Calculated properties

HSE06 hybrid DFT run on yttrium sulfide [P21/m] finished: calculated min. direct gap = 2.00 eV, calculated band gap in the presence of spin-orbit coupling = 1.99 eV; vs experimental value: Y2S3 (monoclinic, P21/m): band gap 2.58 eV
r2SCAN+rVV10 run on In2BiLaSe4 [P2/m] finished: average volume per atom = 29.9 A^3/atom
r2SCAN meta-GGA run on Sr2LiGeH [P21/m] finished: E_f = -0.56 eV atom⁻¹
r2SCAN+rVV10 run on NaMgTeI [P3m1] finished: average volume per atom = 33.1 A^3/atom
r2SCAN meta-GGA run on Ga4NiHf [Cmcm] finished: real part of the dielectric function at 633 nm = 4.1, imaginary permittivity ε″ at 633 nm = 32
r2SCAN+rVV10 shifted to the HSE06 gap run on indium(III) selenide [I41md] finished: ordinary refractive index at 589 nm = 2.57, refractive index n in the crystallographic c direction at λ = 589 nm = 2.54
r2SCAN+U+rVV10 run on MnPuCl5 [C2/c] finished: electron DOS mass mde = 13 m₀, Nc at 300 K = 1.2e+21 cm^-3, E(next same-spin CB) − E(lowest CB) = 0.00 eV, energy separation to the opposite-spin conduction band minimum = 1.60 eV, hole effective mass = 28 m₀, density of states effective mass of holes = 13 m₀
r2SCAN+U run on Fe2P2O7 [P21/c] finished: elastic stiffness constant C46 = -11.9 GPa
r2SCAN+U run on FeNpO4 [P21/c] finished: formation energy relative to the convex hull = 140 meV/atom, ρ = 7.63 g/cm3
r2SCAN+rVV10 shifted to the HSE06 gap run on C16H20INO2 [P-1] finished: calculated optical absorption onset relative to Eg = 0.24 eV, direct absorption edge (α = 10 μm⁻¹) = 2.70 eV, direct optical absorption coefficient α at λ = 589 nm = 0.00 per μm, ideal PCE at 0.5 μm absorber thickness (direct transitions only) = 10.9 %
r2SCAN meta-GGA run on AlCu6Mg5 [Immm] finished: mean net atomic charge of Mg from Bader analysis = 1.56 e, mean net atomic charge of Cu from Bader analysis = -1.51 e, mean net atomic charge of Al from Bader analysis = 1.25 e
r2SCAN meta-GGA run on MgRh3B [P63/mmc] finished: density of electronic states at εF = 0.82 per eV per atom
r2SCAN meta-GGA run on NpScSr2S6 [P21/c] finished: formation energy relative to the convex hull = 68 meV/atom, atomization energy per atom = 5.03 eV atom⁻¹, ρ = 4.41 g/cm3, DFT+SOC formation energy = -2.069 eV atom⁻¹
HSE06 hybrid DFT run on Cr2TlRbO8 [P-3] finished: calculated Eg = 3.46 eV
r2SCAN meta-GGA run on ZrPtZn [Pnma] finished: electric field gradient (EFG) Vzz at zirconium nuclei = 4.74 ×10²¹ V/m², electric field gradient asymmetry η at the zirconium nucleus = 0.02, modulus of the zirconium nuclear quadrupole coupling e²Qq/h = 20.2 MHz, highest Zr NQR frequency = 6.05 MHz, electric field gradient (EFG) Vzz at zinc nuclei = 3.30 ×10²¹ V/m², electric field gradient asymmetry η at the zinc nucleus = 0.77
r2SCAN+rVV10 shifted to the HSE06 gap run on InZrI6 [C2] finished: calculated optical absorption onset relative to Eg = 0.22 eV, direct absorption edge (α = 10 μm⁻¹) = 0.63 eV, direct optical absorption coefficient α at λ = 589 nm = 6.2 per μm, ideal PCE at 0.5 μm absorber thickness (direct transitions only) = 5.6 %